Tb₆NiBr₁₀ (P-1); r2SCAN+rVV10 (remark: 4f moments left out); total magnetic moment per atom 0.00 μ_B/atom
Hf2ON2 (P1); DFT-HSE06; computed minimum direct energy gap 3.27 eV
MgZrO₃ (R3c); DFT-HSE06; total magnetic moment per atom 0.00 μ_B/atom
Y₁₀O₉(O₂)₆ (P1); r2SCAN+rVV10; bulk modulus B 157 GPa
NaTeOF₅ (P-1); r2SCAN+rVV10; density ρ 3.87 g/cm3; E_hull (compound itself excluded from the hull) 16 meV atom⁻¹; E_coh 3.59 eV/atom
PdCu₂Al₃ (P-3m1), neutral Cu vacancy (V(Cu)); DFT-r2SCAN; total magnetic moment change ΔM upon vacancy formation 0.00 Bohr magnetons
TlBO₃ (R-3c); r2SCAN+rVV10; volume 11.4 Å^3/atom
FeAl₆ (Cmcm); DFT-r2SCAN; mean formation energy of a set of vacancies 0.54 eV